Simulation summary

MACE-MPA-0 (machine-learned potential) run on monoclinic ordered Mg0.2Zn0.8O (space group C2/m) finished: lowest q = 0 optical phonon frequency ν_opt (minus sign if imaginary) = 119.4 cm-1
PET-OMat-S+D3(BJ) (machine-learned potential) run on In2Al2PAs3 (space group R3m), +3.38% shear strain between [1-100] and [11-20] finished: lowest q = 0 optical phonon frequency ν_opt (minus sign if imaginary) = 37.97 cm-1
HSE06 hybrid DFT run on D019 WCo3 (space group P6_3/mmc), -3% (0001) biaxial strain (remark: doubtful) finished: lowest q = 0 optical phonon frequency ν_opt (minus sign if imaginary) = 115.8 cm-1
r2SCAN meta-GGA run on monoclinic Al1 Ga1 Te3 (space group Cc), +2% (100) biaxial strain finished: lowest q = 0 optical phonon frequency ν_opt (minus sign if imaginary) = 36.16 cm-1
DFT (PBEsol) run on rhombohedral C1 Si7 (space group R3) (remark: doubtful: the cells may differ in a second way, such as a distortion that only some of them made, so their differences needn't come from the stated change) finished: lowest q = 0 optical phonon frequency ν_opt (minus sign if imaginary) = 126.7 cm-1
PET-OMat-S (machine-learned potential) run on monoclinic Pb3 S2 Se4 Sn3 (space group C2), +1% (010) biaxial strain, out-of-plane dimension fixed finished: lowest q = 0 optical phonon frequency ν_opt (minus sign if imaginary) = -40.69 cm-1
HSE03 run on tetragonal Cr3 Mn1 Sn2 (space group P4mm) finished: lowest q = 0 optical phonon frequency ν_opt (minus sign if imaginary) = 89.17 cm-1
EAM (force field) run on Ti2Au3 (space group C2/m) finished: lowest q = 0 optical phonon frequency ν_opt (minus sign if imaginary) = 74.71 cm-1
HSE06 hybrid DFT run on orthorhombic Mo1 Pt1 (space group Pmma), +1% axial strain in the [001] direction finished: lowest q = 0 optical phonon frequency ν_opt (minus sign if imaginary) = 97.18 cm-1
DFT (PBEsol) run on Ba2ZnO3 (space group Cmc21) finished: lowest q = 0 optical phonon frequency ν_opt (minus sign if imaginary) = 63.30 cm-1, direction-averaged optical dielectric constant = 4.379, mean κ_lat (T = 300 K) = 1.775 W/(m·K), average κ_L at room temperature (isotopically pure) = 1.777 W/(m·K), isotropically averaged refractive index n(λ → ∞) = 2.093
DFT (PBEsol) run on NaBa2CsCl6 (space group R3) finished: lowest q = 0 optical phonon frequency ν_opt (minus sign if imaginary) = 43.59 cm-1, direction-averaged optical dielectric constant = 2.597, isotropically averaged refractive index n(λ → ∞) = 1.612, n_e − n_o = -0.010
r2SCAN meta-GGA run on cubic C4 Cu1 Ga1 N4 (space group P-43m), +1.5% strain along the [111] axis, no transverse cell relaxation finished: lowest q = 0 optical phonon frequency ν_opt (minus sign if imaginary) = 72.07 cm-1, direction-averaged optical dielectric constant = 2.759, isotropically averaged refractive index n(λ → ∞) = 1.661, n_e − n_o = 0.010
SG4 run on BC8 Si, +1.5% axial strain in the [001] direction (remark: doubtful: differences from other cells or methods may come from unequal k-meshes, smearings or other settings) finished: lowest q = 0 optical phonon frequency ν_opt (minus sign if imaginary) = 136.8 cm-1
r2SCAN meta-GGA run on tetragonal ordered InP0.2As0.8 (space group I-4m2), +2.4% (001) biaxial strain, out-of-plane dimension fixed finished: lowest q = 0 optical phonon frequency ν_opt (minus sign if imaginary) = 46.12 cm-1
DFT (PBEsol) run on tetragonal In1 Ni1 Pd1 (space group P4/nmm), at the lattice parameters of PdNiGe finished: lowest q = 0 optical phonon frequency ν_opt (minus sign if imaginary) = 64.78 cm-1
r2SCAN meta-GGA run on NiSn (space group P6/mmm) finished: lowest q = 0 optical phonon frequency ν_opt (minus sign if imaginary) = 86.15 cm-1
GFN1-xTB (tight binding) run on trigonal Mo1 S5 Se1 Ti2 (space group P3m1) (remark: doubtful: it relaxed to a cell whose proportions differ from the given one's by over 8%) finished: lowest q = 0 optical phonon frequency ν_opt (minus sign if imaginary) = 18.97 cm-1
PET-OMat-S (machine-learned potential) run on triclinic ordered InAl0.5Ga0.5BN3 (space group P1) finished: lowest q = 0 optical phonon frequency ν_opt (minus sign if imaginary) = 110.4 cm-1
PET-OMAD-S (machine-learned potential) run on tetragonal Cd2 Ga1 Zr1 (space group I4/mmm), at the lattice parameters of ZrGaTl2 finished: lowest q = 0 optical phonon frequency ν_opt (minus sign if imaginary) = 53.83 cm-1
DFT (PBEsol) run on In2Ga2AsSb3 (space group Pmm2), -2% biaxial strain in the (100) plane finished: lowest q = 0 optical phonon frequency ν_opt (minus sign if imaginary) = 35.07 cm-1
BEEF-vdW run on cubic Mg1 Pd2 Sn1 (space group Fm-3m) finished: lowest q = 0 optical phonon frequency ν_opt (minus sign if imaginary) = 94.44 cm-1
r2SCAN meta-GGA run on hexagonal Nb1 Pt1 Zn1 (space group P-6m2) finished: lowest q = 0 optical phonon frequency ν_opt (minus sign if imaginary) = 85.81 cm-1, phonon resistivity ρ_ph perpendicular to c at room temperature = 29.12 μΩ·cm, phonon contribution to the c-axis resistivity at room temperature = 11.06 μΩ·cm, electron-phonon mass enhancement parameter λ = 0.421, mean free path l_e of conduction electrons at room temperature = 6.508 nm
WC run on Rb2AuH5 (space group I4mm), +3.6% biaxial strain in the (001) plane, other dimensions held finished: lowest q = 0 optical phonon frequency ν_opt (minus sign if imaginary) = 60.06 cm-1
Buckingham (force field) run on anatase TiO2 (space group I41/amd), +1.6% uniaxial strain along [001] finished: lowest q = 0 optical phonon frequency ν_opt (minus sign if imaginary) = 222.5 cm-1